Computed values

r2SCAN meta-GGA gives a neutral In vacancy (next to 1 N) in In3Ga3N4As2 in Cm (36-atom cell) a maximum host-atom displacement of 0.588 Å.
r2SCAN meta-GGA predicts that a neutral Sb-on-In antisite (next to 4 Sb) in In3Al3PSb5 in P3m1 (36-atom cell) has an average outward breathing displacement of the defect's nearest neighbours of 0.140 Å and a maximum host-atom displacement of 0.283 Å.
DSH gives vanadium on the Si site (site 4 of 4) in silicon dioxide in C2, #5 (25% V) a calculated electronic gap between occupied and empty levels of 8.413 eV, a net spin magnetization integrated over the cell of 1 μ_B and a largest local spin magnetic moment μ_spin of 0.830 μ_B.
r2SCAN+SOC predicts that the (110) surface of TiTa2NbC4 in P4/mmm (8.8 Å film) has a near-Fermi-level density of states (DOS, window half-width ≈ 0.2 eV) of 0.270 states/eV per atom.
HSE06 hybrid DFT predicts that Ba4Pd2TeS in Imma, #74 has an E_f of -1.3 eV/atom.
r2SCAN+D3(BJ) gives the point defect C_O (next to 2 Ag) in Ba2AgO3 in Immm, #71 (1 in 15) (remark: doubtful: it includes the strain energy of another functional's geometry) a substitution energy E_sub of 7.2 eV.
DD-RSH-CAM gives AlGaS3 in Cc, #9 a calculated E_gap of 4.7 eV.
HSE06+D3 gives a 2D sheet of Hf4SSe6Te in Cm, #8 (2 layers) a calculated E_gap of 0.8 eV.
HISS gives a (001)-oriented Hf3TiIn surface in Cmcm, #63 (4.4 Å film) (remark: doubtful: it includes the strain energy of another functional's geometry) a surface energy per unit area of 1.7 J m⁻².
DFT (PBEsol) gives HfPtPd2 in P4/mmm, #123 a near-Fermi-level density of states (DOS, window half-width ≈ 0.4 eV) of 0.328 states/eV per atom.
MACE-MPA-0+D3(BJ) (machine-learned potential) gives Y2O2BrI in P4mm, #99 (remark: doubtful: it relaxed to a cell whose proportions differ from the given one's by over 8%; without LO-TO splitting) a highest phonon wavenumber at q = 0 (without LO–TO splitting) of 506 cm⁻¹.
MACE-MPA-0 (machine-learned potential) predicts that Cd2Sc3Ag in P4/mmm, #123 has an elastic modulus C44 of 52.92 GPa, a Hill-averaged Poisson ratio of 0.290, a longitudinal acoustic velocity (polycrystalline average) of 4.286 km s⁻¹, a vt (polycrystal) of 2.330 km s⁻¹ and a Debye temperature derived from elastic moduli of 277.7 K.